{"compound": "amorphous InGaZnO4", "system": "Zn atom (bonded to 5 O; 2.46 Å from the defect) at interstitial H (charge -1; as a hydroxyl; nearest metals Zn at 2.5 Å, Ga at 2.7 Å, Zn at 2.7 Å, In at 2.8 Å and Zn at 2.8 Å)", "method": "LAK on r²SCAN geometries", "remark": "such values missed their lab check; a learned potential made the glass; metals trap two of the electrons, and in HSE06 such forms are almost never as stable as charge +1; includes a lasting rearrangement of the glass", "⁶⁷Zn quadrupolar coupling constant C_Q [MHz]": -8.8}
{"compound": "amorphous In-Ga-Zn oxide (In:Ga:Zn = 1:3:6)", "system": "Zn atom (bonded to 4 O; 3.51 Å from the defect) at an O vacancy (charge +2; the missing O was bonded to 2 Ga and 1 Zn; nearest metals Ga at 1.8 Å, Zn at 2.0 Å, Ga at 2.7 Å, Zn at 3.0 Å and Zn at 3.5 Å)", "method": "r²SCAN", "remark": "such values missed their lab check; a learned potential made the glass; includes a lasting rearrangement of the glass", "⁶⁷Zn quadrupolar coupling constant C_Q [MHz]": 28.3, "quadrupolar asymmetry parameter ηQ": 0.65}
{"compound": "amorphous 2:1:1 indium-gallium-zinc oxide", "system": "Zn atom (bonded to 4 O; 3.52 Å from the defect) at an O vacancy (charge 0; the missing O was bonded to 2 In, 1 Ga and 1 Zn; nearest metals Zn at 1.4 Å, In at 2.3 Å, In at 2.4 Å, Ga at 2.4 Å and Zn at 3.5 Å)", "method": "r²SCAN", "remark": "such values missed their lab check; a learned potential made the glass; it may ionize in a larger cell", "⁶⁷Zn quadrupolar coupling constant C_Q [MHz]": -21.3, "quadrupolar asymmetry parameter ηQ": 0.46}
{"compound": "amorphous In-Ga-Zn oxide (In:Ga:Zn = 5:1:3)", "system": "Zn atom (bonded to 5 O; 3.97 Å from the defect) at interstitial H (charge -1; as a hydroxyl; nearest metals Zn at 2.4 Å, In at 2.6 Å, Zn at 2.6 Å, In at 2.7 Å and Zn at 2.9 Å)", "method": "r²SCAN", "remark": "such values missed their lab check; a learned potential made the glass; it may ionize in a larger cell; metals trap two of the electrons, and in HSE06 such forms are almost never as stable as charge +1; includes a lasting rearrangement of the glass", "⁶⁷Zn quadrupolar coupling constant C_Q [MHz]": -12.8, "quadrupolar asymmetry parameter ηQ": 0.73}
{"compound": "amorphous 1:3:2 indium-gallium-zinc oxide", "system": "Zn atom (bonded to 4 O at 1.90 to 1.98 Å), melt-quench model no. 1, without defects", "method": "HSE06 on r²SCAN geometries", "remark": "such values missed their lab check; a learned potential made the glass", "⁶⁷Zn quadrupolar coupling constant C_Q [MHz]": -16.0}
{"compound": "amorphous 1:1:4 indium-gallium-zinc oxide", "system": "Zn atom (bonded to 5 O; to 4 O without the defect; 2.70 Å from the defect) at interstitial H (charge -1; as a hydroxyl; nearest metals In at 2.5 Å, Zn at 2.7 Å, Zn at 2.7 Å, Zn at 2.7 Å and Zn at 2.7 Å)", "method": "LAK on r²SCAN geometries", "remark": "such values missed their lab check; a learned potential made the glass; metals trap two of the electrons, and in HSE06 such forms are almost never as stable as charge +1; includes a lasting rearrangement of the glass", "⁶⁷Zn quadrupolar coupling constant C_Q [MHz]": -14.1}
{"compound": "amorphous Ga-Zn-O with Ga:Zn = 1:5", "system": "Zn atom (bonded to 4 O; 3.73 Å from the defect) at an O vacancy holding one H (charge +1; as H on metal; the missing O was bonded to 4 Zn; nearest metals Zn at 1.7 Å, Zn at 2.1 Å, Zn at 2.8 Å, Zn at 3.2 Å and Zn at 3.6 Å)", "method": "HSE06 on r²SCAN geometries", "remark": "such values missed their lab check; a learned potential made the glass; includes a lasting rearrangement of the glass", "⁶⁷Zn quadrupolar coupling constant C_Q [MHz]": 21.7}
{"compound": "amorphous In-Zn-O with In:Zn = 1:5", "system": "Zn atom (bonded to 5 O at 1.99 to 2.36 Å), melt-quench model no. 1, without defects", "method": "r²SCAN with semicore states", "remark": "such values missed their lab check; a learned potential made the glass", "⁶⁷Zn quadrupolar coupling constant C_Q [MHz]": 26.9}
{"compound": "amorphous 5:1:6 indium-gallium-zinc oxide", "system": "Zn atom (bonded to 4 O; 3.24 Å from the defect) at an O vacancy (charge +2; the missing O was bonded to 4 In; nearest metals In at 1.7 Å, In at 2.1 Å, In at 2.3 Å, In at 2.5 Å and Zn at 3.2 Å)", "method": "LAK on r²SCAN geometries", "remark": "such values missed their lab check; a learned potential made the glass; includes a lasting rearrangement of the glass", "⁶⁷Zn quadrupolar coupling constant C_Q [MHz]": 44.0}
{"compound": "amorphous 2:1:2 indium-gallium-zinc oxide", "system": "Zn atom (bonded to 4 O at 1.95 to 1.99 Å), melt-quench model no. 1, without defects", "method": "HSE06 on r²SCAN geometries", "remark": "such values missed their lab check; a learned potential made the glass", "⁶⁷Zn quadrupolar coupling constant C_Q [MHz]": -10.6}
{"compound": "amorphous In-Zn-O with In:Zn = 1:1", "system": "Zn atom (bonded to 4 O at 1.91 to 2.10 Å), melt-quench model no. 2, without defects", "method": "LAK on r²SCAN geometries", "remark": "such values missed their lab check; a learned potential made the glass", "⁶⁷Zn quadrupolar coupling constant C_Q [MHz]": -21.8}
{"compound": "amorphous 3:1:2 indium-gallium-zinc oxide", "system": "Zn atom (bonded to 5 O at 1.88 to 2.45 Å), melt-quench model no. 4, without defects", "method": "LAK on r²SCAN geometries", "remark": "such values missed their lab check; a learned potential made the glass", "⁶⁷Zn quadrupolar coupling constant C_Q [MHz]": -22.9}
{"compound": "amorphous Ga-Zn-O with Ga:Zn = 1:1", "system": "Zn atom (bonded to 4 O; to 5 O without the defect; 2.17 Å from the defect) at an O vacancy (charge +2; the missing O was bonded to 2 Ga and 1 Zn; nearest metals Ga at 1.9 Å, Ga at 2.0 Å, Zn at 2.2 Å, Zn at 3.1 Å and Ga at 3.2 Å)", "method": "HSE06 on r²SCAN geometries", "remark": "such values missed their lab check; a learned potential made the glass", "⁶⁷Zn quadrupolar coupling constant C_Q [MHz]": 24.7}
{"compound": "amorphous 1:1:2 indium-gallium-zinc oxide", "system": "Zn atom (bonded to 5 O at 2.01 to 2.40 Å), melt-quench model no. 2, without defects", "method": "r²SCAN", "remark": "such values missed their lab check; a learned potential made the glass", "⁶⁷Zn quadrupolar coupling constant C_Q [MHz]": 6.7, "quadrupolar asymmetry parameter ηQ": 0.71}
{"compound": "amorphous 4:2:3 indium-gallium-zinc oxide", "system": "Zn atom (bonded to 4 O; 2.98 Å from the defect) at interstitial H (charge -1; as H on metal; nearest metals In at 1.8 Å, Zn at 2.3 Å, In at 2.8 Å, Zn at 3.0 Å and Zn at 3.1 Å)", "method": "r²SCAN", "remark": "such values missed their lab check; a learned potential made the glass; usually not the lowest form at this charge", "⁶⁷Zn quadrupolar coupling constant C_Q [MHz]": -13.5, "quadrupolar asymmetry parameter ηQ": 0.53}
{"compound": "amorphous In-Zn-O with In:Zn = 1:3", "system": "Zn atom (bonded to 4 O; 3.39 Å from the defect) at an O vacancy holding two H (charge +2; as one H on metal and a hydroxyl; the missing O was bonded to 1 In and 3 Zn; nearest metals Zn at 2.0 Å, Zn at 2.3 Å, Zn at 2.4 Å, In at 2.4 Å and Zn at 3.2 Å)", "method": "HSE06 on r²SCAN geometries", "remark": "such values missed their lab check; a learned potential made the glass", "⁶⁷Zn quadrupolar coupling constant C_Q [MHz]": 39.7}